First-principles data

Formula & Case & Functional & Total Hirshfeld charge on the first reactant's atoms [e] \\
\hline
reactant complex of the gas-phase reaction MoO2(acac)2 + cyclo[NHSiH2NHSiH2] → MoO2(cyclo[NSiH2NHSiH2])(acac) + Hacac & singlet; second reactant: a molecular model of a silazane ring of two Si; surface modeled: silicon nitride; Hacac: acetylacetone (enol), acac: acetylacetonate & ωB97X-D3(BJ) & 0.09 \\